Simulation summary

r2SCAN + defect scattering theory gives the W_Ni defect in orthorhombic Ni2Si (space group Pnma) (Ni 4c site with nearest-neighbor Si at 2.29 Å) (remark: not checked against measurements) a Tr(Δρ_0)/(3c) (c → 0) of 35.2 μΩ cm per at.%, a specific residual resistivity along the a axis (dilute limit) of 29.0 μΩ cm per at.%, a residual resistivity increase per at.% of defects along [010], dilute limit of 36.0 μΩ cm per at.% and an out-of-plane (c-axis) residual resistivity per at.%, dilute limit of 40.4 μΩ cm per at.%.
r2SCAN ΔSCF gives N on O's site next to a vacancy of O in HfZrO4 (space group Pc) (polar orthorhombic phase, Hf and Zr in alternate (001) planes, charge +3, on the O site with 2 Hf at 2.04 to 2.14 Å and 1 Zr at 2.17 Å and the O site with 2 Zr at 2.03 to 2.16 Å and 1 Hf at 2.13 Å, atom: Hf with 5 O at 2.05 to 2.10 Å and 1 N at 2.17 Å, 2.2 Å from the defect) (remark: such values missed their lab check, which had only other elements; the frozen core may make Hf's shifts 10 to 20% too large) a Hf 4f BE shift vs. pristine crystal of 0.27 eV, an initial-state Hf 4f binding-energy shift with respect to the pristine crystal of 0.32 eV and a final-state contribution to the Hf 4f core-level shift relative to the perfect crystal of -0.05 eV.